Computed values

Q: What does r²SCAN+SOC give for electron carriers in NaBH4 in P4_2/nmc?
A: The Seebeck coefficient at 900 K (doping 1e+18 per cm³) is -699 μV/K, the Seebeck coefficient at 900 K (doping 1e+19 per cm³) is -502 μV/K, the Seebeck coefficient at 900 K (doping 1e+20 per cm³) is -311 μV/K and the Seebeck coefficient at 900 K (doping 1e+21 per cm³) is -151 μV/K.